Calculated properties

The reaction O-H* + Si2H6 → O-SiH2(SiH3)* + H2 on SiOCH, modeled as methylated amorphous SiO2 with 2.8 Si-CH3 and 1.4 OH per nm² (at a gas pressure of 10 Pa, in a 1.45 nm² simulation cell) was studied in transition-state theory on HSE06-D3(BJ)//r²SCAN+rVV10 (remark: not checked against measurements; one patch of a glass that a learned potential made; the slab may have a lower form), where its log10 of the rate constant of desorption of the gaseous product in s⁻¹ (250 °C) equals 12.7.